First-principles data

Task: estimate the BEEF-vdW result for K2BaS2 (I4/mmm).
Answer: volume 31.4 Å³ per atom

Task: estimate the PET-OMAD-S (machine-learned potential) result for MgWPd6 (P4/mmm) (remark: without LO-TO splitting).
Answer: highest zone-center phonon frequency 254 cm⁻¹

Q: What does HSE06 give for BaGe2F6 (Immm)?
A: The calculated smallest direct gap is 4.893 eV.

Q: What does r2SCAN give for Co2HfSi2 (I4/mmm) (+1.5% biaxial strain in the (100) plane) (remark: without LO-TO splitting)?
A: The highest zone-center phonon frequency is 510 cm⁻¹.

Task: estimate the PBEsol+DMFT result for Zr2VC3 (P-3m1).
Answer: largest lasting moment of a d shell in the paramagnet 0.192 μB, largest instantaneous moment of a d shell 1.734 μB and mass enhancement of the quasiparticles 1.144

Q: What does HSE06 give for Ag2ZnTiTe4 (I-4)?
A: The volume is 31.1 Å³ per atom.

When unstrained SiC (cubic, F-43m) is measured, the smallest direct gap is 6.0 eV (300 K).
Task: estimate the r2SCAN+D4 result for 2H-SiC (P6_3mc) (+1.5% shear strain between [1-100] and [11-20]).
Answer: calculated smallest direct gap 4.431 eV

Q: What does PET-OMAD-S (machine-learned potential) give for Cs2Li2Cd2Te3Se (C2)?
A: The formation energy is -0.92 eV per atom.

Task: estimate the r2SCAN+rVV10 result for BiSb3Se4Te2 (Pm).
Answer: formation energy -0.23 eV per atom

Task: estimate the PBEsol result for Ga2BP3 (I-4m2).
Answer: lowest optical phonon at the zone centre (negative if imaginary) 94.23 cm⁻¹

Task: estimate the HISS result for Ca2Au (Cmce).
Answer: volume 35.0 Å³ per atom

Task: estimate the rVV10 result for NiAlF6 (C2/m).
Answer: bulk modulus 52 GPa

Q: What does LDA give for Mg5Ag (R32) (on the lattice of Mg5In)?
A: The density of states within about 0.2 eV of the Fermi level is 0.326 states/eV per atom.

Task: estimate the r2SCAN result for TaNi3 (P6_3/mmc).
Answer: resistivity from phonons at 300 K (in the basal plane) 34.02 μΩ cm, resistivity from phonons at 300 K (along c) 33.18 μΩ cm, electron-phonon coupling constant λ 0.390 and electrons' mean free path at 300 K 6.706 nm

Q: What does r2SCANh give for Ga2AlNP2 (Imm2)?
A: The calculated band gap is 1.26 eV.

Task: estimate the PET-OMAD-S (machine-learned potential) result for CdZn4O5 (R3m).
Answer: shear modulus (Hill average) 32.39 GPa, Young's modulus (Hill average) 89.79 GPa, elastic constant C11 173.3 GPa, elastic constant C12 110.7 GPa, elastic constant C13 100.3 GPa and elastic constant C33 218.7 GPa

Task: estimate the PBEsol result for Ag4Ge2S4TeSe (Cm).
Answer: shear modulus (Hill average) 15.84 GPa, Young's modulus (Hill average) 43.60 GPa, highest zone-centre vibration of the computed cell 393.5 cm⁻¹, energy of mixing from Ag2GeS2Se and Ag2GeS2Te in the Cmc21 structure 3.142 meV/atom, Poisson's ratio (Hill average) 0.376 and longitudinal speed of sound in a polycrystal 3.857 km/s

Task: estimate the HSE06 result for Mg3Zn2S3Se2 (R3m).
Answer: calculated band gap 3.12 eV

Q: What does HSE06 give for Sc2N (P63mc) (+3.6% biaxial strain in the (11-20) plane)?
A: The density of states within about 0.2 eV of the Fermi level is 0.564 states/eV per atom, the energy relative to the unstrained cell is 28.51 meV/atom and the mean in-plane stress, positive in tension is 7.498 GPa.

Task: estimate the HSE06 result for Mg2AgHg3 (R-3m).
Answer: formation energy -0.04 eV per atom

Task: estimate the optB88-vdW result for CsSrInCl6 (P312) (remark: doubtful).
Answer: hole mass (harmonic mean over directions) 7.819 m_e

Task: estimate the HSEsol result for Hf2CuGe (P4/mmm).
Answer: density of states within about 0.2 eV of the Fermi level 0.571 states/eV per atom and mean Fermi velocity 3.851 10⁵ m/s

Q: What does BLYP give for Mg3Zr2TiN6 (C2/m) (remark: doubtful)?
A: The mean electron effective mass is 0.44 electron masses.

Task: estimate the LDA result for Ca6MgCd3Ga2 (I4mm).
Answer: density of states within about 0.4 eV of the Fermi level 0.608 states/eV per atom